When an O atom (bonded to 1 In, 1 Ga and 1 Zn at 1.84 to 2.14 Å) in amorphous mixed oxide of indium, gallium and zinc in the atomic proportions 2:2:1 (defect-free, melt-quenched sample 5) is calculated with r2SCAN (remark: such values missed their lab check; a learned potential made the glass), the oxygen-17 quadrupolar coupling C_Q is 3.97 MHz and the EFG tensor asymmetry is 0.43. We ran HSE06 on r²SCAN geometries on an O atom (bonded to 1 In and 2 Ga; 3.11 Å from the defect) at an O vacancy (charge 0; the missing O was bonded to 2 Ga and 1 Zn; nearest metals Ga at 1.6 Å, Ga at 1.7 Å, Zn at 1.8 Å, Ga at 3.7 Å and Zn at 3.9 Å) in amorphous mixed oxide of indium, gallium and zinc in the atomic proportions 1:3:2 (remark: such values missed their lab check; a learned potential made the glass) and found that its oxygen-17 quadrupolar coupling C_Q is 4.92 MHz. We ran r2SCAN on an O atom (bonded to 3 In and 1 Zn; 4.00 Å from the defect) at an O vacancy (charge +2; the missing O was bonded to 3 In; nearest metals In at 1.9 Å, In at 2.1 Å, In at 2.6 Å, Zn at 2.9 Å and Zn at 3.3 Å) in amorphous In-Zn oxide (In:Zn = 1:1) (remark: such values missed their lab check; a learned potential made the glass) and found that its oxygen-17 quadrupolar coupling C_Q is -2.11 MHz and its EFG tensor asymmetry is 0.55. We ran LAK on r²SCAN geometries on an O atom (bonded to 1 Ga and 2 Zn; 3.07 Å from the defect) at an O vacancy holding two H (charge +2; as one H on metal and a hydroxyl; the missing O was bonded to 2 In, 1 Ga and 1 Zn; nearest metals Ga at 1.7 Å, Zn at 2.2 Å, In at 2.3 Å, In at 2.3 Å and In at 3.7 Å) in amorphous InGaZnO4 generated with a cooling rate of 270 K/ps (remark: such values missed their lab check; a learned potential made the glass) and found that its oxygen-17 quadrupolar coupling C_Q is 4.92 MHz. We ran HSE06 on r²SCAN geometries on an O atom (bonded to 2 In, 1 Ga and 1 Zn; 3.32 Å from the defect) at interstitial H (charge +1; as a hydroxyl; nearest metals Zn at 2.2 Å, Zn at 2.5 Å, In at 2.6 Å, In at 2.7 Å and Ga at 2.9 Å) in amorphous mixed oxide of indium, gallium and zinc in the atomic proportions 5:1:6 (remark: such values missed their lab check; a learned potential made the glass) and found that its oxygen-17 quadrupolar coupling C_Q is -2.87 MHz. We ran LAK on r²SCAN geometries on an O atom (bonded to 1 Ga and 2 Zn; 3.70 Å from the defect) at interstitial H (charge -1; as H on metal; nearest metals Zn at 1.7 Å, Zn at 1.8 Å, Ga at 2.5 Å, Zn at 3.1 Å and Ga at 3.3 Å) in amorphous Ga-Zn mixed oxide with a molar Ga-to-Zn ratio of 1:1 (remark: such values missed their lab check; a learned potential made the glass; usually not the lowest form at this charge) and found that its oxygen-17 quadrupolar coupling C_Q is 3.51 MHz. We ran r2SCAN on an O atom (bonded to 3 Ga; 3.66 Å from the defect) at interstitial H (charge -1; as a hydroxyl; nearest metals Ga at 2.5 Å, In at 2.6 Å, Ga at 2.7 Å, Ga at 3.0 Å and Ga at 3.1 Å) in amorphous In-Ga oxide (In:Ga = 1:5) (remark: such values missed their lab check; a learned potential made the glass; metals trap two of the electrons, and in HSE06 such forms are almost never as stable as charge +1) and found that its oxygen-17 quadrupolar coupling C_Q is 4.33 MHz and its EFG tensor asymmetry is 0.62. We ran HSE06 on r²SCAN geometries on an O atom (bonded to 1 In, 2 Ga and 1 Zn at 1.86 to 2.46 Å) in amorphous mixed oxide of indium, gallium and zinc in the atomic proportions 1:3:6 (defect-free, melt-quenched sample 4) (remark: such values missed their lab check; a learned potential made the glass) and found that its oxygen-17 quadrupolar coupling C_Q is 2.73 MHz. When an O atom (bonded to 2 In and 2 Zn; to 3 In and 1 Zn without the defect; 2.02 Å from the defect) at an O vacancy (charge +2; the missing O was bonded to 2 In and 2 Zn; nearest metals Zn at 2.1 Å, In at 2.4 Å, In at 2.5 Å, Zn at 2.5 Å and In at 3.2 Å) in amorphous mixed oxide of indium, gallium and zinc in the atomic proportions 3:1:2 is calculated with LAK on r²SCAN geometries (remark: such values missed their lab check; a learned potential made the glass), the oxygen-17 quadrupolar coupling C_Q is 1.98 MHz. When an O atom (bonded to 2 In and 2 Ga; 2.61 Å from the defect) at an O vacancy holding one H (charge +1; as H on metal; the missing O was bonded to 3 In and 1 Ga; nearest metals In at 1.9 Å, In at 2.5 Å, In at 2.6 Å, Ga at 2.7 Å and Zn at 3.0 Å) in amorphous mixed oxide of indium, gallium and zinc in the atomic proportions 1:2:1 is calculated with LAK on r²SCAN geometries (remark: such values missed their lab check; a learned potential made the glass; includes a lasting rearrangement of the glass), the oxygen-17 quadrupolar coupling C_Q is -1.02 MHz. When an O atom (bonded to 1 In and 2 Zn; 3.94 Å from the defect) at an O vacancy (charge 0; the missing O was bonded to 1 In, 1 Ga and 1 Zn; nearest metals Ga at 1.5 Å, Zn at 1.6 Å, In at 2.2 Å, Zn at 3.3 Å and Zn at 3.4 Å) in amorphous mixed oxide of indium, gallium and zinc in the atomic proportions 2:1:2 is calculated with LAK on r²SCAN geometries (remark: such values missed their lab check; a learned potential made the glass), the oxygen-17 quadrupolar coupling C_Q is 3.55 MHz. We ran HSE06 on r²SCAN geometries on an O atom (bonded to 2 In, 1 Ga and 1 Zn at 1.88 to 2.36 Å) in amorphous mixed oxide of indium, gallium and zinc in the atomic proportions 1:1:4 (defect-free, melt-quenched sample 4) (remark: such values missed their lab check; a learned potential made the glass) and found that its oxygen-17 quadrupolar coupling C_Q is 1.76 MHz. We ran LAK on r²SCAN geometries on an O atom (bonded to 1 In and 3 Ga; 2.99 Å from the defect) at interstitial H (charge +1; as a hydroxyl; nearest metals Ga at 2.4 Å, In at 2.6 Å, In at 2.6 Å, In at 2.9 Å and In at 3.2 Å) in amorphous In-Ga mixed oxide with a molar In-to-Ga ratio of 1:1 (remark: such values missed their lab check; a learned potential made the glass) and found that its oxygen-17 quadrupolar coupling C_Q is -2.14 MHz. When an O atom (bonded to 4 In at 2.15 to 2.39 Å) in amorphous In2O3 (defect-free, quenched sample 4) is calculated with LAK on r²SCAN geometries (remark: such values missed their lab check; a learned potential made the glass), the oxygen-17 quadrupolar coupling C_Q is 2.94 MHz. When an O atom (bonded to 4 In; 2.99 Å from the defect) at an O vacancy holding two H (charge +2; as one H on metal and a hydroxyl; the missing O was bonded to 2 In, 1 Ga and 1 Zn; nearest metals In at 2.1 Å, Zn at 2.2 Å, In at 2.2 Å, Ga at 2.4 Å and Ga at 3.7 Å) in amorphous In-Ga-Zn oxide (In:Ga:Zn = 10:1:1) is calculated with HSE06 on r²SCAN geometries (remark: such values missed their lab check; a learned potential made the glass), the oxygen-17 quadrupolar coupling C_Q is 1.92 MHz. When an O atom (bonded to 4 In at 2.17 to 2.33 Å) in amorphous In-Ga-Zn oxide (In:Ga:Zn = 4:1:1) (defect-free, quenched sample 1) is calculated with r²SCAN with semicore states (remark: such values missed their lab check; a learned potential made the glass), the oxygen-17 quadrupolar coupling C_Q is 2.41 MHz. We ran LAK on r²SCAN geometries on an O atom (bonded to 2 In and 1 Ga; 3.58 Å from the defect) at interstitial H (charge -1; as a hydroxyl; nearest metals Ga at 2.4 Å, Ga at 2.5 Å, In at 2.7 Å, Ga at 2.8 Å and In at 3.0 Å) in amorphous In-Ga oxide (In:Ga = 3:1) (remark: such values missed their lab check; a learned potential made the glass; it may ionize in a larger cell; metals trap two of the electrons, and in HSE06 such forms are almost never as stable as charge +1; includes a lasting rearrangement of the glass) and found that its oxygen-17 quadrupolar coupling C_Q is 3.28 MHz. We ran r²SCAN with semicore states on an O atom (bonded to 2 In and 1 Zn at 1.99 to 2.15 Å) in amorphous In-Zn mixed oxide with a molar In-to-Zn ratio of 2:1 (defect-free, melt-quenched sample 1) (remark: such values missed their lab check; a learned potential made the glass) and found that its oxygen-17 quadrupolar coupling C_Q is 5.35 MHz. When an O atom (bonded to 4 Ga at 1.91 to 2.23 Å) in Ga2O3 with an amorphous structure (defect-free, melt-quenched sample 3) is calculated with r2SCAN (remark: such values missed their lab check; a learned potential made the glass), the oxygen-17 quadrupolar coupling C_Q is 2.34 MHz and the EFG tensor asymmetry is 0.66. We ran HSE06 on r²SCAN geometries on an O atom (bonded to 3 In and 1 Zn; 3.10 Å from the defect) at an O vacancy (charge +2; the missing O was bonded to 4 In; nearest metals In at 2.1 Å, In at 2.2 Å, In at 2.3 Å, In at 2.3 Å and In at 3.4 Å) in amorphous In-Zn mixed oxide with a molar In-to-Zn ratio of 5:1 (remark: such values missed their lab check; a learned potential made the glass; includes a lasting rearrangement of the glass) and found that its oxygen-17 quadrupolar coupling C_Q is 6.20 MHz. We ran LAK on r²SCAN geometries on an O atom (bonded to 1 In and 3 Zn; 3.30 Å from the defect) at an O vacancy (charge 0; the missing O was bonded to 2 In and 3 Zn; nearest metals Zn at 2.0 Å, In at 2.0 Å, Zn at 2.1 Å, In at 2.2 Å and Zn at 2.5 Å) in amorphous In-Zn mixed oxide with a molar In-to-Zn ratio of 1:2 (remark: such values missed their lab check; a learned potential made the glass; it may ionize in a larger cell) and found that its oxygen-17 quadrupolar coupling C_Q is 3.91 MHz. We ran r2SCAN on an O atom (bonded to 3 Ga; to 1 In and 3 Ga without the defect; 3.55 Å from the defect) at an O vacancy (charge +2; the missing O was bonded to 1 In and 2 Ga; nearest metals Ga at 1.7 Å, Ga at 1.9 Å, In at 2.2 Å, In at 3.2 Å and Ga at 3.5 Å) in amorphous In-Ga mixed oxide with a molar In-to-Ga ratio of 1:2 (remark: such values missed their lab check; a learned potential made the glass) and found that its oxygen-17 quadrupolar coupling C_Q is 4.92 MHz and its EFG tensor asymmetry is 0.55. When an O atom (bonded to 2 Ga; to 1 In and 2 Ga without the defect; 3.54 Å from the defect) at an O vacancy (charge 0; the missing O was bonded to 2 In and 2 Zn; nearest metals Zn at 1.7 Å, In at 2.2 Å, In at 2.6 Å, Zn at 3.0 Å and Ga at 3.1 Å) in amorphous mixed oxide of indium, gallium and zinc in the atomic proportions 1:1:2 is calculated with LAK on r²SCAN geometries (remark: such values missed their lab check; a learned potential made the glass), the oxygen-17 quadrupolar coupling C_Q is -4.13 MHz. When an O atom (bonded to 1 In, 1 Ga and 1 Zn; to 1 In, 1 Ga and 2 Zn without the defect; 3.96 Å from the defect) at interstitial H (charge -1; as H on metal; nearest metals Ga at 1.6 Å, Ga at 1.7 Å, Ga at 2.9 Å, Ga at 3.1 Å and Ga at 3.2 Å) in amorphous mixed oxide of indium, gallium and zinc in the atomic proportions 1:4:1 is calculated with HSE06 on r²SCAN geometries (remark: such values missed their lab check; a learned potential made the glass; usually not the lowest form at this charge), the oxygen-17 quadrupolar coupling C_Q is 6.63 MHz. We ran r2SCAN on an O atom (bonded to 4 In at 2.17 to 2.47 Å) in amorphous In-Ga oxide (In:Ga = 2:1) (defect-free, quenched sample 1) (remark: such values missed their lab check; a learned potential made the glass) and found that its oxygen-17 quadrupolar coupling C_Q is -2.08 MHz and its EFG tensor asymmetry is 0.45. When an O atom (of a hydroxyl; neighbours Zn at 1.97 Å (which has 4 O), Zn at 2.17 Å (5 O), Zn at 2.37 Å (5 O); H at 0.985 Å; 0.98 Å from the defect) at interstitial H (charge -1; as a hydroxyl; nearest metals Zn at 2.3 Å, Zn at 2.4 Å, Zn at 2.5 Å, Zn at 2.7 Å and Zn at 2.9 Å) in amorphous In-Zn mixed oxide with a molar In-to-Zn ratio of 1:3 is calculated with LAK on r²SCAN geometries (remark: such values missed their lab check; a learned potential made the glass; it may ionize in a larger cell; metals trap two of the electrons, and in HSE06 such forms are almost never as stable as charge +1; includes a lasting rearrangement of the glass; the sign means little, as η is near 1), the oxygen-17 quadrupolar coupling C_Q is -5.47 MHz and the EFG tensor asymmetry is 0.89.